r2SCAN+rVV10 predicts that SiCl4 adsorbed on bare wurtzite ZnO(10-10) (coverage 0.75 per nm², intact) (remark: at best metastable, as a reacted form is lower in r2SCAN+rVV10) has a net Bader charge on the adsorbate of 0.06 e and a vacuum level shift on adsorption of -0.53 eV.